Calculated properties

According to DFT-r2SCAN, Al2O3 [R-3c] (corundum-type structure, in shear on (01-12) along [01-1-1], other stresses relaxed) has a bond distance r_Al–O (bond with the largest elongation, shear strain 17.5%) of 1.935 Å, a bond distance r_Al–O (bond with the largest elongation, shear strain 21%) of 1.954 Å, a bond distance r_Al–O (bond with the largest elongation, shear strain 24.5%) of 1.979 Å and a bond distance r_Al–O (bond with the largest elongation, shear strain 28%) of 2.030 Å.